compound; case; method; Wiberg bond order between the central In and the leaving O; intrinsic atomic orbital partial charge on the central indium atom [e]; IAO atomic charge on the departing O atom [e]
third transition state in the aqueous cleavage of the In-O bond of In(OH)2(H2O)-OIn(OH)2(H2O) (a cluster model of In2O3) by two HF; "3 further explicit waters, etchant at 1 mol/L, its parts already together, a path on which the metal first binds the new group; at this point: In-O breaks"; ωB97M-V/SMD//B3LYP-D4; 0.05; 1.66; -0.92
transition state in the aqueous cleavage of the In-O bond of In(OH)2(H2O)-OSn(OH)3 (a cluster model of an oxide of In, Ga, Zn or Sn, such as IGZO or ITO) by OH⁻; "3 further explicit waters, etchant at 1 mol/L, hydrolysis; at this point: In-O breaks and H transfer"; ωB97M-V/SMD//B3LYP-D4; 0.07; 1.58; -0.89